Computed values

Formula	Case	Theory	Remark	Result
a free-standing (001) film of 8 cation layers cut from monoclinic (P21/c) Hf0.5Zr0.5O2	Hf and Zr in alternate planes, bare	HSE06 on r²SCAN+rVV10 geometries	this method missed its lab check; the k-mesh can miss a band edge	bulk-referenced IP of the surface with the higher vacuum energy 8.46 eV; bulk-based ionization potential (IP) of the surface with lower E_vac 8.29 eV
SbS + S⁺ + 2e⁻ channel in the electron ionization of gas-phase SbS2	-	CCSD(T)//ωB97X-D3(BJ)	not checked against measurements	thermochemical threshold at 0 K 12.61 eV